Q: What does DFT (PBEsol) give for a neutral Fe-on-Ga antisite (next to 5 Fe, 5 Ga and 2 Sc) in ScFe5Ga7 [Imm2] (26-atom cell, from the pure elements) (remark: doubtful: it relaxed to a cell whose proportions differ from the given one's by over 8%)?
A: The defect formation energy is 0.35 eV.

Task: estimate the DFT-LDA result for Mn substituting for Ta in TaIrSi [Pnma] (1 in 8).
Answer: near-Fermi-level density of states (DOS, window half-width ≈ 0.4 eV) 0.423 states/eV per atom, degree of spin polarisation around EF 7.60 %, net μ_spin per cell 2.723 Bohr magnetons and largest local magnetic moment (spin contribution) 2.957 Bohr magnetons

Q: What does PBEsol+DMFT give for the (11-20) surface of NiAl6 [R-3] (11.0 Å film)?
A: The maximum long-time d-shell magnetic moment in the paramagnetic phase is 0.050 Bohr magnetons, the largest instantaneous d-electron local moment is 0.991 Bohr magnetons and the QP mass enhancement is 1.057.

Task: estimate the DFT-LDA result for Ca2CdI6 [P-31m].
Answer: directional harmonic mean hole mass ⟨1/mh*⟩⁻¹ 0.793 m_0

Task: estimate the r2SCAN meta-GGA result for V(Sb)⁰ (site 2 of 3) in Al6AsSb5 [Pmm2] (48-atom supercell).
Answer: mean outward displacement of first-shell atoms from the defect site -0.390 Å and largest atomic shift in the host crystal 0.447 Å

Task: estimate the PET-OMAD-S (machine-learned potential) result for Li substituting for Ag (13-fold site) in Pd2Ag7 [P-62m] (1 in 21).
Answer: substitution energy E_sub -0.59 eV

Task: estimate the vdW-DF-C09 result for a neutral W vacancy in HfWRuC [P-6m2] (32-atom cell).
Answer: near-Fermi-level density of states (DOS, window half-width ≈ 0.4 eV) 0.591 states/eV per atom

Q: What does HSE06 hybrid DFT give for HfTiMo2N4 [C2/m]?
A: The near-Fermi-level density of states (DOS, window half-width ≈ 0.4 eV) is 0.305 states/eV per atom.